{"compound": "AsBaTl(112̄0) surface", "space_group": "P3m1", "system": "6.9 Å slab", "method": "DFT (r2SCAN)", "EA [eV]": 2.50}
{"compound": "Y6C2PS3", "space_group": "C2/m", "system": "B substituting for C, 1 in 6", "method": "hybrid DFT (HSE06)", "density of states within about 0.4 eV of the Fermi energy [states/eV per atom]": 0.124}